Calculated properties

RhAl3 (space group P63/mmc), on the lattice of CoAl3
functional: DFT (LDA)
average DOS within approximately ±0.2 eV of the Fermi level: 0.196 states/eV per atom

TiIrP (space group No. 216)
functional: DFT-PBEsol
volume per atom: 15.8 Å³ per atom